DFT results

Formula, Symmetry, Case, Method, Remark, Result
solid Zr(C9H19O4Si2)2(OSiMe3)2 (C9H19O4Si2 has SMILES C[Si](C)(C)OC(=O)C=C([O-])O[Si](C)(C)C), -, "molecular crystal in the C2/c structure, primitive cell of 2 formula units", r2SCAN+rVV10//rev-vdW-DF2, "the same calculation in rev-vdW-DF2 missed its lab check on differences between like compounds; melting and decomposition are ignored; the volume may be wrong, to judge by measurements", log10 of the vapor pressure in Pa (25 °C) -4.5; log10 of the vapor pressure in Pa (75 °C) -0.6; log10 of the vapor pressure in Pa (125 °C) 2.4; log10 of the vapor pressure in Pa (175 °C) 4.6; sublimation temperature at a vapor pressure of 1 Torr 393 K
alpha-quartz SiO2, P3221, interstitial Cu, r2SCAN with HSE06 band edges, a lower state may be missing, zero phonon line (hole capture at charge -1) 5.83 eV; relaxation energy (hole capture at charge -1) 1.34 eV; mean phonon energy (hole capture at charge -1) 71 meV; lower bound on the Huang Rhys factor (hole capture at charge -1) 19.0; classical barrier to nonradiative capture (hole capture at charge -1) 3.77 eV; emission width at 300 K (hole capture at charge -1) 0.77 eV
"Cu/TaN/Cu trilayer of fcc Cu(111) and N-terminated rock-salt TaN(111), 7 atomic planes thick", -, "films in order from the bottom, supercell of 13/9/13 surface cells, strained ≤ 1.5% to match, close-packed rows of each film at 14° then 14° to those of the film below, no misorientation between the two leads", LAK + Landauer transport, the same calculation in r2SCAN missed its lab check on sharp joins of pure metals; an idealized interface; a layer is distorted or partly rebuilt, specific resistance 5.29 fΩ m²; mean electron reflection probability 85.5 %; Landauer conductance per area 0.1616 ×10¹⁵ S/m²
rutile-type TiO2, -, "(101) film clamped to the lattice of SnO2, space group Pc, the ideal rutile cell's axes, single domain at 0 K and fixed strain", PBEsol, "the same calculation in r2SCAN+rVV10 missed its lab check; the cell is polar, so this may be a frozen ferroelectric's response; r2SCAN+rVV10 missed a lab check of how strain shifts anatase's soft mode; undoped rutile TiO2 comes out much too soft", "polarization induced by 1 MV/cm (normal to the film, in the softer sense) 20.46 μC/cm²; energy density stored at 1 MV/cm (normal to the film, in the softer sense) 10.68 J/cm³"
AlN (aluminum nitride), P6_3mc, "recoiling Al atom, wurtzite phase, PKA bonded to 4 N, 192 atoms, T = 0 K, launched ~3° off [11-20] and 33° off the vector to a bonded neighbor, aimed to miss the Al atom 3.1 Å ahead by 0.2 Å", r2SCAN molecular dynamics, not checked against measurements; from the kinematics of one head-on collision with a free atom, minimum H ion energy to give the threshold recoil (for any lasting damage) 425 eV; minimum He ion energy to give the threshold recoil (for any lasting damage) 131 eV; minimum B ion energy to give the threshold recoil (for any lasting damage) 72.2 eV; minimum F ion energy to give the threshold recoil (for any lasting damage) 60.8 eV; minimum Ar ion energy to give the threshold recoil (for any lasting damage) 61.3 eV; minimum As ion energy to give the threshold recoil (for any lasting damage) 75.8 eV
m-zirconium oxide, -, "C replacing O, charge +2, spin 1, on the O site with 3 Zr at a mean 2.09 Å, about C1 symmetry, nucleus: O with 3 Zr at 2.04 to 2.14 Å, 2.71 Å from the atom with the most spin", DD-PBE0 on HSE06 geometries, this charge is never the stable one; the ground state is unsure, isotropic ¹⁷O hyperfine coupling a -8.64 MHz; axial ¹⁷O hyperfine coupling b (A∥ = a + 2b) -4.00 MHz; quadrupole coupling eQVzz/h of ¹⁷O -0.64 MHz; net spin on the atom (in its Voronoi cell) 0.052 electrons
amorphous In-Ga-Zn oxide (In:Ga:Zn = 2:1:2), -, "Zn atom (bonded to 5 O at 1.95 to 2.46 Å), defect-free, quenched sample 4", r2SCAN with semicore states, such values missed their lab check; a learned potential made the glass, quadrupole coupling C_Q of ⁶⁷Zn -22.2 MHz
"hydroxylated α-Al2O3(0001), with 15.3 bridging OH per nm²", -, "reaction O-H* + MoCl5 → O-MoCl4* + HCl (first ligand exchange), 1.37 nm² cell", r2SCAN+rVV10, -, zero-point correction to the activation barrier (from an intermediate) -0.09 eV; zero-point correction to the transition-state energy (relative to the separated reactants) -0.11 eV; zero-point correction to the adsorption energy before reaction -0.04 eV; zero-point correction to the reaction energy (from the separated reactants to the separated products) -0.14 eV
gaseous Y(iPr-fmd)2, -, "name: bis(N,N'-diisopropylformamidinato)yttrium", PBE0-D3(BJ)//ωB97X-D3(BJ), not checked against measurements, vertical ionization energy 4.42 eV; adiabatic ionization energy 3.96 eV
In-Zn-O in the amorphous phase (In:Zn at. ratio 1:1), -, "O atom (of a hydroxyl; neighbours Zn at 1.96 Å (which has 5 O), Zn at 2.05 Å (4 O), In at 2.25 Å (5 O); H at 0.976 Å; 0.98 Å from the defect) at interstitial H (charge +1; as a hydroxyl; nearest metals Zn at 2.3 Å, Zn at 2.5 Å, In at 2.7 Å, Zn at 2.7 Å and In at 2.9 Å)", r2SCAN with a full core hole, such values missed their lab check; a learned potential made the glass; includes a lasting rearrangement of the glass, shift of the onset of the O K-edge absorption (relative to the same atom without the defect) 1.99 eV; shift of the centroid of the O K-edge absorption (relative to the same atom without the defect) 0.98 eV
formation of the CO⁺/FeI2(CO)2⁻ ion pair in electron collisions with free FeI2(CO)3 molecules, -, -, ωB97M-V//ωB97X-D3(BJ), not checked against measurements; a ground state's spin is unsure, thermochemical threshold energy at 0 K 11.55 eV
gaseous Y(vinyl)Cl2, -, name: dichloro(vinyl)yttrium, ωB97M-V without VV10//ωB97X-D3(BJ), not checked against measurements, mean static electronic polarizability 13.2 Å³
beta-Si3N4, P63/m, "interstitial Ag, in its lowest form at each charge", HSE06, not checked against measurements, transition level above valence band (0/-1) 4.68 eV; pressure coefficient of the transition level's height above the valence band (0/-1) 1 meV/GPa; pressure coefficient of the transition level's depth below the conduction band (0/-1) 13 meV/GPa
O_i in a-In-Ga-Zn-O (In:Ga:Zn = 3:1:1), -, "site with a peroxide local minimum at q = 0, O–cation distances 2.11 Å (In) and 2.11 Å (In) at one end, 2.06 Å (Zn) and 2.15 Å (In) at the other, EF = E_VBM + Eg, w.r.t. ½O2", HISS, "a learned potential made the glass; not checked against measurements, and a related check on crystals missed; a single hole may be bound too weakly; one site in one model; a lower form of another sort isn't counted", formation energy (charge -1) 0.43 eV
oxygen interstitial (O_i) in amorphous InGaZnO4, -, "at a site where it rests at charge 0 as a peroxide ion, with O bonded to In at 2.12 Å, In at 2.16 Å, and O bonded to In at 2.11 Å", HSE06 (relaxed in HSE06), "a learned potential made the glass; not checked against measurements, and a related check on crystals missed; one site in one model", transition level below conduction band (0/-1) 0.98 eV; transition level below conduction band (-1/-2) 1.25 eV; transition level above valence band (0/-2) 1.51 eV; transition level above valence band (0/-1) 1.64 eV; transition level above valence band (-1/-2) 1.38 eV
Si (silicon), -, "interstitial H atom complexed with a substitutional Au dopant, total spin moment of 1 μB in the +1 charge state and 2 μB in the 0 charge state", r²SCAN, the spin is unsure; such energies were too low in their lab check, vertical emission energy if radiative (electron capture at charge +1) 0.63 eV; vertical photoionization energy (electron release from charge 0) 0.73 eV; vertical photoionization energy (hole release from charge +1) 0.15 eV
β-gallia, C2/m, "interstitial Fe atom, +1 charge state with 3 unpaired e⁻", HSE06, "rough, as an atom is too loosely held to be harmonic", on-site force constant of Fe (softest direction) 4.8 eV/Å²; on-site force constant of Fe (intermediate direction) 8.9 eV/Å²; on-site force constant of Fe (stiffest direction) 30.8 eV/Å²
In-Zn-O in the amorphous phase (In:Zn at. ratio 5:1), -, "O atom (bonded to 3 In and 1 Zn at 2.08 to 2.20 Å), defect-free quenched configuration #2", LAK on r2SCAN geometries, such values missed their lab check; a learned potential made the glass, quadrupole coupling C_Q of ¹⁷O 4.82 MHz
"aqueous conversion of [RuO3(OH)(H2O)]⁻ (trigonal bipyramidal, triplet) to [RuO2(OH)3]⁻ (trigonal bipyramidal, triplet)", -, any H2O consumed or released counted as liquid water, ωB97M-V/SMD//B3LYP-D4 with no outer waters, not checked against measurements, standard Gibbs energy change at 25 °C 5.6 kJ/mol
a-InGaZnO (In:Ga:Zn = 2:2:1), -, "H atom (neighbours In at 1.98 Å (which has 4 O), Ga at 2.11 Å (4 O), In at 2.17 Å (6 O); nearest O at 2.36 and 2.41 Å) at interstitial H (charge -1; as H on metal; nearest metals In at 2.0 Å, Ga at 2.1 Å, In at 2.2 Å, Ga at 2.6 Å and Ga at 3.0 Å)", r²SCAN, "such values missed their lab check, which had only other elements; a learned potential made the glass; usually not the lowest form at this charge; the sign means little, as η is near 1", quadrupole coupling C_Q of ²H 0.014 MHz; field-gradient asymmetry η 0.91
CH3C(CH2)OH adsorbed on the Ir(111) surface, -, -, detailed balance with unit sticking on rev-vdW-DF2, this method missed its lab check on binding energies, log10 of the desorption rate constant in s⁻¹ (200 °C) 2.4; log10 of the desorption rate constant in s⁻¹ (300 °C) 5.2; log10 of the desorption rate constant in s⁻¹ (400 °C) 7.1
gaseous HfF4(NCMe)⁻, -, "doublet, anion of: (acetonitrile)tetrafluorohafnium", ωB97X-D3(BJ), -, highest Hirshfeld spin population on one F atom 0.01; Hirshfeld spin population on the acetonitrile ligand 0.90
gaseous SnI3, -, name: tin triiodide, r2SCAN-D4//ωB97X-D3(BJ), "not checked against measurements; probably a little low, as the bonds to iodine come out too short", vertical electron affinity 3.02 eV; anion vertical detachment energy 3.86 eV
OH-terminated amorphous HfO2 (6.7 OH nm⁻²), -, "reaction [C4H4N]* + Hf(NMe2)4 → NMe2* + [C4H4N]Hf(NMe2)3 (Hf(NMe2)4 = tetrakis(dimethylamido)hafnium) at a full inhibitor layer of pyrrole (bound by pyrrole + OH* → C4H4N* + H2O; 3.3 per nm²), simulation cell cross-section 1.19 nm²", r2SCAN+rVV10, not checked against measurements; one patch of a glass that a learned potential made; other bonds change too, reaction energy (from the separated reactants to the separated products) 0.15 eV
bixbyite In2O3, Ia-3, As on O's site, HSE06, the host's gap may be too narrow; not checked against measurements, transition level above valence band (+3/+1) 1.99 eV; transition level below conduction band (+3/+1) 0.62 eV
one germanium atom incorporated on the silicon sublattice in the outermost plane of the silicon-terminated (10-12) face of TaSi2, -, -, BEEF-vdW on rescaled rev-vdW-DF2 geometries, the same calculation in rev-vdW-DF2 missed its lab check on pure metals, "substitution energy (Ge taken from solid Ge, Si returned to solid Si) -0.17 eV; segregation energy (from the like site 4.2 Å deep, negative if this site is favored) -0.75 eV"
one Mo atom on free-standing monolayer 1H-MoS2 with O in place of both S atoms of one column, -, -, rev-vdW-DF2 on r2SCAN+rVV10 geometries, not checked against measurements; a trap on the path costs more to leave; assumes that the spin changes freely, barrier to pass through the sheet from where it lands 1.81 eV
an O vacancy near the interface of monoclinic HfO2(001) on amorphous SiO2, -, "6.2 Å into the amorphous SiO2 from interface 1, at a site bonded to 2 Si", HSE06, one site in one model; one charge is only metastable; includes a wider rearrangement of the stack; not converged with the cell's size; this method missed its lab check; includes rebonding, mass-weighted displacement ΔQ between the charge states (+2/+1) 17.9 amu^½ Å
Ga3 Ni5 Sn2, Cmcm, "after r2SCAN structural relaxation, unit cell with a < c < b", LAK, -, ballistic conductance per area (across the (001) plane) 0.441 ×10¹⁵ S/m²; ballistic conductance per area (across the (100) plane) 0.690 ×10¹⁵ S/m²; ballistic conductance per area (across the (010) plane) 0.495 ×10¹⁵ S/m²; ballistic conductance per area (across the (110) plane) 0.693 ×10¹⁵ S/m²; ballistic conductance per area (across the (101) plane) 0.682 ×10¹⁵ S/m²; ballistic conductance per area (across the (011) plane) 0.483 ×10¹⁵ S/m²
Ta substituting for Al at the Σ3 (111)[1-10] symmetric tilt grain boundary in CsCl-type RhAl, -, "most stable site, one solute atom per 0.61 nm²", r²SCAN, -, shortest Ta-Rh distance from the solute 2.56 Å; shortest Ta-Al distance from the solute 2.90 Å; Voronoi volume of the Ta solute 13.7 Å³
amorphous Ga-Zn oxide (Ga:Zn = 1:5), -, "Zn atom (bonded to 4 O; 3.85 Å from the defect) at an O vacancy (charge 0; the missing O was bonded to 1 Ga and 2 Zn; nearest metals Ga at 1.6 Å, Zn at 1.6 Å, Zn at 1.7 Å, Zn at 3.2 Å and Ga at 3.3 Å)", r²SCAN, such values missed their lab check; a learned potential made the glass, quadrupole coupling C_Q of ⁶⁷Zn -17.5 MHz; field-gradient asymmetry η 0.33
Be + V system (two neutral atoms in free space), -, lowest unrestricted SCF solution located, scalar-relativistic r2SCAN, -, expectation value of S² (0.3 Å apart) 0.75; expectation value of S² (0.35 Å apart) 0.75; expectation value of S² (0.4 Å apart) 0.75; expectation value of S² (0.45 Å apart) 0.75; expectation value of S² (0.5 Å apart) 0.75; expectation value of S² (0.6 Å apart) 0.75